Relaxed structures from a DFT study of Ge on Si's site at the Si core of the 90° Shockley partial in SiC (F-43m)

They can include metastable forms and reference structures, such as a clean host or a free molecule. Learned potentials proposed many of the starting structures, and made any amorphous part.

The defect in the dipole's cell (C288GeSi287), relaxed in r2SCAN:
576
Lattice="15.0888 -15.1411 0.0158 16.9147 15.1411 -0.0209 0 0 12.3218" pbc="T T T"
Si 17.457 -12.285 0.013
C 12.054 -10.415 0.01
Si 13.837 -9.778 0.009
C 8.443 -7.881 0.016
Si 15.608 -7.254 0.006
C 15.645 -5.363 0.004
C 20.927 -5.38 0.006
Si 22.7 -4.786 0.022
Si 6.598 -4.699 0.011
Si 17.433 -4.734 0.003
C 22.753 -2.9 0.023
C 27.845 -2.916 0.007
C 6.519 -2.811 0.007
C 17.539 -2.845 0
Si 2.872 -2.196 0.012
Si 14.034 -2.197 0.001
C 2.611 -0.309 0.035
C 14.294 -0.314 0.001
Si 0.808 0.321 0.005
Si 6.04 0.357 0.036
C 16.278 2.212 -0.003
C 27.268 2.158 0.005
Si 18.08 2.843 -0.006
Si 29.043 2.83 -0.006
Si 12.825 2.899 -0.001
C 18.153 4.733 0
C 23.549 4.683 0.028
C 12.868 4.765 0.005
Si 25.352 5.332 0.004
Si 14.63 5.378 0.002
Si 19.95 5.354 0.004
C 9.34 7.244 -0.003
C 14.636 7.256 0.006
C 19.966 7.252 0.002
Si 11.104 7.853 0.019
Si 16.4 7.888 0
Si 21.755 7.886 0.007
C 11.081 9.716 0.047
C 16.362 9.775 -0.004
C 21.728 9.787 -0.003
Si 12.827 10.356 0.005
Si 18.126 10.409 -0.007
C 18.029 12.298 -0.015
Si 14.47 12.908 -0.017
Si 10.909 0.502 0.135
Si 23.544 2.757 0.065
Si 24.523 -2.323 0.17
C 25.056 -0.5 0.606
Si 8.815 0.509 1.186
C 26.59 -0.493 1.316
C 13.052 -12.935 1.547
C 14.738 -10.406 1.549
C 20.03 -10.366 1.532
Si 16.506 -9.771 1.548
C 11.131 -7.887 1.546
C 16.491 -7.885 1.545
C 21.775 -7.879 1.54
Si 12.93 -7.254 1.547
Si 18.262 -7.251 1.544
C 12.967 -5.352 1.546
C 18.293 -5.369 1.543
C 7.55 -5.298 1.547
Si 20.067 -4.753 1.545
Si 9.368 -4.664 1.51
Si 14.773 -4.729 1.545
C 20.15 -2.869 1.539
C 14.88 -2.836 1.546
C 9.411 -2.738 1.452
Si 11.339 -2.152 1.525
Si 16.697 -2.204 1.538
C 22.172 -0.381 1.489
C 16.938 -0.318 1.525
Si 18.762 0.311 1.497
Si 30.172 0.312 1.512
C 3.259 2.229 1.535
C 13.648 2.22 1.54
C 18.961 2.2 1.527
C 8.45 2.324 1.472
Si 15.426 2.85 1.54
Si 20.795 2.805 1.533
Si 4.981 2.904 1.519
Si 10.201 2.949 1.526
C 15.496 4.737 1.542
C 20.847 4.71 1.542
C 26.244 4.667 1.539
C 10.22 4.797 1.539
Si 6.695 5.406 1.511
Si 11.99 5.382 1.544
Si 17.275 5.368 1.54
C 17.29 7.259 1.541
C 22.667 7.252 1.549
Si 13.747 7.873 1.547
Si 19.07 7.89 1.54
C 13.713 9.75 1.549
C 19.039 9.786 1.536
Si 15.462 10.395 1.536
Si 20.819 10.429 1.535
C 15.369 12.28 1.524
Si 17.107 12.93 1.524
C 16.885 14.821 1.519
Si 14.813 -12.295 1.551
Si 11.131 -9.804 1.552
Si 23.546 -7.292 1.551
Si 7.545 -7.231 1.559
C 23.542 -5.444 1.559
Si 25.291 -4.838 1.625
C 3.821 -2.815 1.556
Si 21.925 -2.272 1.553
Si 26.965 -2.329 1.555
Si 5.605 -2.146 1.57
C 5.317 -0.259 1.623
C 11.756 -0.299 1.586
Si 3.472 0.343 1.569
Si 13.5 0.329 1.556
Si 26.269 2.728 1.552
Si 22.654 5.329 1.567
C 11.989 7.244 1.556
C 25.263 -2.994 1.715
C 24.384 2.108 1.656
Si 23.92 0.233 1.869
C 9.1 -0.277 2.903
Si 8.604 -2.104 3.022
C 29.277 -0.336 3.011
Si 21.341 0.269 3.018
Si 27.401 0.265 2.964
Si 7.577 2.95 3.018
C 7.579 4.804 3.045
C 15.713 -12.926 3.09
Si 17.463 -12.286 3.094
C 12.051 -10.422 3.088
C 17.394 -10.402 3.088
Si 13.834 -9.782 3.087
Si 19.149 -9.76 3.082
C 8.443 -7.884 3.096
C 13.824 -7.887 3.085
C 19.131 -7.888 3.083
Si 15.608 -7.256 3.085
Si 20.895 -7.272 3.081
Si 10.238 -7.232 3.084
C 15.646 -5.366 3.083
C 20.903 -5.415 3.085
C 10.258 -5.305 3.071
Si 22.669 -4.845 3.092
Si 12.082 -4.705 3.085
Si 17.432 -4.735 3.082
Si 6.652 -4.637 3.093
C 22.676 -3.019 3.089
C 27.847 -2.903 3.102
C 12.166 -2.806 3.094
C 17.536 -2.847 3.079
C 6.645 -2.668 3.091
Si 2.863 -2.199 3.09
Si 14.026 -2.191 3.089
Si 19.326 -2.223 3.076
C 2.616 -0.308 3.091
C 14.299 -0.307 3.108
C 19.548 -0.335 3.055
Si 0.818 0.323 3.073
Si 10.87 0.347 3.092
Si 16.106 0.324 3.084
C 11.017 2.238 3.06
C 16.287 2.212 3.077
C 21.659 2.157 3.096
C 27.243 2.163 3.065
C 5.822 2.352 3.071
Si 18.088 2.841 3.073
Si 29.032 2.819 3.061
Si 12.791 2.855 3.076
C 12.847 4.736 3.083
C 18.159 4.735 3.078
C 23.546 4.682 3.128
Si 25.352 5.328 3.086
Si 9.342 5.4 3.074
Si 14.619 5.363 3.082
Si 19.957 5.358 3.082
C 14.629 7.245 3.085
C 9.338 7.253 3.083
C 19.977 7.264 3.08
Si 11.107 7.847 3.102
Si 16.395 7.882 3.081
Si 21.771 7.905 3.085
C 11.09 9.7 3.129
C 16.359 9.77 3.077
C 21.762 9.829 3.075
Si 12.826 10.358 3.094
Si 18.122 10.406 3.074
C 18.023 12.295 3.065
Si 14.464 12.916 3.056
Si 6.01 0.501 3.216
Si 23.533 2.758 3.185
Si 24.357 -2.348 3.267
C 23.845 -0.513 3.732
Si 8.105 0.509 4.25
C 22.305 -0.502 4.404
C 26.733 -0.38 4.548
C 13.037 -12.939 4.623
Si 14.807 -12.3 4.628
C 14.734 -10.41 4.629
C 20.029 -10.363 4.632
Si 11.15 -9.782 4.629
Si 16.503 -9.774 4.628
C 11.141 -7.875 4.622
C 16.488 -7.887 4.626
C 21.777 -7.879 4.622
Si 18.258 -7.254 4.623
Si 23.546 -7.283 4.638
Si 7.544 -7.232 4.636
Si 12.936 -7.249 4.624
C 12.973 -5.353 4.62
C 18.287 -5.375 4.624
C 23.544 -5.428 4.645
C 7.55 -5.301 4.632
Si 20.06 -4.765 4.623
Si 9.366 -4.665 4.622
Si 14.776 -4.73 4.623
C 20.136 -2.892 4.62
C 3.805 -2.832 4.623
C 14.887 -2.841 4.622
C 9.405 -2.737 4.618
Si 21.907 -2.328 4.611
Si 26.959 -2.272 4.632
Si 11.299 -2.154 4.649
Si 16.7 -2.204 4.62
Si 5.574 -2.145 4.628
C 16.942 -0.318 4.619
Si 3.415 0.335 4.647
Si 13.442 0.34 4.645
Si 18.744 0.315 4.602
Si 30.15 0.309 4.571
C 3.252 2.229 4.623
C 13.638 2.222 4.62
C 18.95 2.205 4.616
C 8.438 2.32 4.552
Si 15.424 2.847 4.616
Si 20.776 2.82 4.621
Si 26.339 2.807 4.637
Si 4.977 2.91 4.622
Si 10.194 2.902 4.598
C 15.494 4.735 4.621
C 20.84 4.72 4.627
C 26.279 4.711 4.622
C 10.215 4.768 4.609
Si 22.647 5.341 4.649
Si 6.698 5.401 4.595
Si 11.983 5.37 4.626
Si 17.275 5.365 4.619
C 11.986 7.236 4.638
C 17.289 7.256 4.62
C 22.664 7.259 4.63
Si 13.747 7.867 4.627
Si 19.069 7.886 4.62
C 13.715 9.741 4.628
C 19.036 9.78 4.614
Si 15.461 10.396 4.616
Si 20.814 10.421 4.614
C 15.368 12.286 4.602
Si 17.108 12.931 4.602
C 16.885 14.824 4.585
Si 25.3 -4.826 4.684
C 25.277 -2.974 4.74
C 5.16 -0.282 4.684
C 11.585 -0.27 4.691
C 24.557 2.142 4.741
Si 24.988 0.259 4.954
C 7.822 -0.288 5.955
Si 21.514 0.26 6.048
C 10.274 -5.333 6.148
Si 8.32 -2.143 6.09
C 19.635 -0.337 6.102
C 29.359 -0.339 6.127
Si 27.566 0.263 6.082
C 21.69 2.158 6.137
C 5.873 2.256 6.146
Si 7.588 2.933 6.105
C 7.578 4.79 6.129
Si 9.344 5.387 6.148
C 18.029 12.298 6.146
Si 14.469 12.907 6.144
C 15.707 -12.927 6.171
Si 17.457 -12.285 6.173
C 12.054 -10.415 6.171
C 17.394 -10.397 6.169
Si 13.836 -9.778 6.171
Si 19.147 -9.742 6.163
C 8.443 -7.882 6.177
C 13.824 -7.883 6.167
C 19.136 -7.869 6.164
Si 15.608 -7.254 6.167
Si 20.905 -7.252 6.161
Si 10.242 -7.243 6.163
C 15.645 -5.363 6.166
C 20.927 -5.38 6.166
Si 22.7 -4.786 6.183
Si 6.6 -4.696 6.171
Si 12.092 -4.717 6.16
Si 17.433 -4.734 6.164
C 22.753 -2.9 6.184
C 27.844 -2.917 6.168
C 6.523 -2.805 6.166
C 12.198 -2.825 6.158
C 17.539 -2.844 6.161
Si 2.872 -2.196 6.172
Si 14.036 -2.197 6.161
Si 19.337 -2.22 6.153
C 2.611 -0.309 6.193
C 14.301 -0.314 6.161
Si 0.807 0.321 6.165
Si 16.097 0.323 6.15
Si 6.049 0.361 6.177
C 16.28 2.212 6.158
C 27.268 2.158 6.166
C 11.074 2.348 6.152
Si 18.081 2.843 6.155
Si 23.544 2.757 6.226
Si 29.043 2.83 6.155
Si 12.826 2.9 6.159
C 18.154 4.734 6.161
C 23.549 4.683 6.189
C 12.868 4.765 6.166
Si 25.352 5.331 6.165
Si 14.63 5.378 6.163
Si 19.95 5.355 6.165
C 9.339 7.242 6.158
C 14.636 7.256 6.166
C 19.966 7.253 6.163
Si 11.104 7.851 6.18
Si 16.4 7.888 6.161
Si 21.755 7.888 6.167
C 11.081 9.715 6.208
C 16.362 9.775 6.157
C 21.73 9.789 6.157
Si 12.827 10.355 6.166
Si 18.126 10.409 6.154
Si 24.523 -2.324 6.331
Si 10.923 0.502 6.29
C 25.056 -0.5 6.767
Si 8.822 0.501 7.305
C 26.59 -0.493 7.477
C 9.414 -2.748 7.599
C 22.172 -0.381 7.65
C 8.45 2.313 7.63
C 13.052 -12.935 7.708
Si 14.814 -12.295 7.712
C 14.738 -10.406 7.71
C 20.03 -10.366 7.692
Si 11.131 -9.804 7.713
Si 16.506 -9.771 7.709
C 11.131 -7.887 7.708
C 16.491 -7.885 7.706
C 21.775 -7.878 7.697
Si 12.93 -7.254 7.708
Si 18.262 -7.25 7.705
Si 23.546 -7.292 7.711
Si 7.545 -7.232 7.719
C 12.967 -5.352 7.708
C 18.292 -5.369 7.704
C 23.542 -5.444 7.719
C 7.55 -5.3 7.707
Si 20.067 -4.753 7.706
Si 9.369 -4.669 7.664
Si 14.772 -4.729 7.706
C 20.15 -2.868 7.7
C 3.823 -2.814 7.716
C 14.88 -2.836 7.708
Si 21.925 -2.272 7.714
Si 26.965 -2.329 7.716
Si 11.341 -2.152 7.683
Si 16.697 -2.204 7.7
Si 5.609 -2.148 7.728
C 11.767 -0.299 7.74
C 16.938 -0.317 7.687
Si 3.474 0.343 7.723
Si 13.507 0.329 7.715
Si 18.763 0.312 7.659
Si 30.172 0.312 7.673
C 3.26 2.229 7.695
C 13.65 2.221 7.7
C 18.961 2.2 7.689
Si 26.269 2.728 7.713
Si 20.795 2.805 7.694
Si 4.981 2.906 7.678
Si 10.202 2.945 7.685
Si 15.427 2.851 7.7
C 15.496 4.737 7.703
C 20.847 4.71 7.703
C 26.244 4.667 7.7
C 10.219 4.795 7.699
Si 22.654 5.329 7.728
Si 6.695 5.407 7.667
Si 11.989 5.381 7.705
Si 17.275 5.369 7.701
C 11.988 7.244 7.717
C 17.29 7.26 7.701
C 22.667 7.252 7.71
Si 13.747 7.873 7.708
Si 19.071 7.891 7.701
C 13.713 9.75 7.71
C 19.04 9.787 7.697
Si 15.462 10.395 7.697
Si 20.82 10.43 7.696
C 15.37 12.281 7.685
Si 17.108 12.93 7.685
C 16.886 14.821 7.681
Si 25.291 -4.838 7.786
C 5.329 -0.26 7.77
C 24.384 2.108 7.817
C 25.263 -2.995 7.876
Si 23.92 0.233 8.03
C 9.131 -0.315 8.998
Si 27.401 0.265 9.125
C 12.051 -10.422 9.25
C 17.395 -10.402 9.249
Si 13.834 -9.782 9.249
Si 19.15 -9.76 9.243
C 13.824 -7.887 9.247
C 19.132 -7.888 9.244
Si 15.608 -7.256 9.246
Si 20.895 -7.272 9.241
Si 10.237 -7.231 9.245
C 15.646 -5.366 9.245
C 20.903 -5.415 9.246
C 10.257 -5.303 9.231
Si 12.081 -4.703 9.247
Si 17.432 -4.735 9.244
C 17.536 -2.847 9.241
C 6.647 -2.67 9.25
Si 14.024 -2.19 9.25
Si 19.326 -2.223 9.238
Si 8.611 -2.119 9.169
C 19.548 -0.335 9.217
C 29.277 -0.336 9.172
Si 0.821 0.323 9.233
Si 10.875 0.343 9.242
Si 16.106 0.324 9.246
Si 21.341 0.269 9.179
C 11.016 2.236 9.22
C 16.286 2.212 9.238
C 27.243 2.164 9.226
C 5.823 2.352 9.23
Si 18.087 2.841 9.234
Si 29.032 2.819 9.222
Si 12.791 2.854 9.236
Si 7.579 2.961 9.175
C 12.847 4.736 9.244
C 18.159 4.735 9.239
C 7.577 4.811 9.2
Si 25.352 5.328 9.247
Si 9.343 5.403 9.234
Si 14.619 5.363 9.242
Si 19.957 5.358 9.243
C 14.629 7.245 9.246
C 9.338 7.255 9.243
C 19.977 7.264 9.241
Si 16.396 7.882 9.241
Si 21.771 7.905 9.246
C 16.359 9.77 9.238
C 21.762 9.829 9.236
Si 18.123 10.406 9.235
C 18.024 12.296 9.226
Si 14.464 12.917 9.217
C 15.714 -12.927 9.251
Si 17.464 -12.286 9.255
C 8.442 -7.884 9.257
Si 22.669 -4.845 9.253
Si 6.652 -4.639 9.253
C 22.676 -3.019 9.25
C 27.848 -2.903 9.263
C 12.164 -2.804 9.255
Si 2.866 -2.199 9.25
C 2.623 -0.307 9.25
C 14.298 -0.307 9.271
C 21.659 2.157 9.257
Si 23.533 2.758 9.346
C 23.546 4.682 9.289
Si 11.107 7.848 9.263
C 11.091 9.7 9.29
Si 12.826 10.359 9.255
Si 24.357 -2.348 9.428
Si 5.982 0.503 9.366
C 23.845 -0.513 9.893
Ge 8.095 0.492 10.405
C 22.305 -0.502 10.565
C 26.733 -0.38 10.709
Si 30.152 0.309 10.732
C 8.44 2.379 10.716
C 16.887 14.824 10.746
C 13.038 -12.938 10.784
Si 14.808 -12.301 10.789
C 14.734 -10.41 10.79
C 20.03 -10.364 10.793
Si 11.15 -9.781 10.79
Si 16.504 -9.774 10.789
C 11.14 -7.873 10.784
C 16.489 -7.888 10.787
C 21.777 -7.878 10.782
Si 18.259 -7.255 10.784
Si 23.547 -7.282 10.799
Si 7.544 -7.233 10.797
Si 12.936 -7.248 10.785
C 12.972 -5.352 10.782
C 18.287 -5.376 10.785
C 23.544 -5.427 10.806
C 7.549 -5.302 10.793
Si 20.061 -4.766 10.784
Si 25.301 -4.826 10.845
Si 9.364 -4.663 10.784
Si 14.775 -4.729 10.784
C 20.136 -2.892 10.781
C 3.806 -2.832 10.785
C 14.886 -2.841 10.783
C 9.399 -2.732 10.782
Si 21.907 -2.328 10.772
Si 26.959 -2.272 10.793
Si 11.294 -2.153 10.811
Si 16.699 -2.204 10.781
Si 5.575 -2.148 10.79
C 5.164 -0.282 10.847
C 16.94 -0.318 10.781
Si 3.416 0.334 10.811
Si 13.436 0.34 10.807
Si 18.743 0.315 10.763
C 3.254 2.228 10.785
C 13.637 2.222 10.781
C 18.949 2.205 10.777
Si 15.423 2.847 10.777
Si 20.776 2.82 10.782
Si 26.339 2.807 10.798
Si 4.979 2.909 10.785
Si 10.2 2.912 10.759
C 15.493 4.735 10.782
C 20.84 4.72 10.788
C 26.279 4.712 10.783
C 10.22 4.776 10.77
Si 22.647 5.341 10.81
Si 6.698 5.404 10.756
Si 11.986 5.375 10.787
Si 17.274 5.365 10.78
C 11.988 7.239 10.799
C 17.289 7.256 10.781
C 22.664 7.259 10.791
Si 13.748 7.869 10.788
Si 19.069 7.886 10.781
C 13.716 9.743 10.788
C 19.036 9.78 10.774
Si 15.462 10.397 10.777
Si 20.814 10.421 10.775
C 15.369 12.286 10.763
Si 17.109 12.932 10.763
C 25.278 -2.974 10.901
C 11.574 -0.269 10.852
C 24.557 2.142 10.902
Si 24.988 0.259 11.115
C 7.801 -0.309 12.199
Si 21.514 0.26 12.209
Si 27.566 0.264 12.243
C 15.708 -12.927 12.332
C 17.394 -10.398 12.33
Si 19.148 -9.743 12.325
C 13.824 -7.883 12.328
C 19.137 -7.869 12.325
Si 20.906 -7.253 12.323
Si 10.241 -7.24 12.325
C 10.272 -5.328 12.311
Si 12.09 -4.715 12.322
C 12.195 -2.823 12.32
Si 19.337 -2.221 12.313
Si 8.315 -2.147 12.268
C 19.635 -0.338 12.263
C 29.36 -0.339 12.287
Si 16.094 0.323 12.312
C 21.69 2.158 12.298
C 5.875 2.255 12.31
C 11.071 2.348 12.314
Si 7.587 2.945 12.272
C 7.577 4.799 12.294
Si 9.345 5.39 12.309
